Calculated properties

hybrid DFT (HSE06) gives Sn$_{4}$Nd$_{2}$Sr$_{3}$ (P2$_{1}$/c, #14) (remark: 4f levels left out) a computed band gap of 0.4 eV. r2SCAN+U gives cubic spinel cobalt ferrite a computed band gap of 0.9 eV.